Calculated properties

At the r2SCAN level, NdMg2Ni9 in R-3m shows a lowest formation energy of an AB + BA antisite defect pair of 0.86 eV.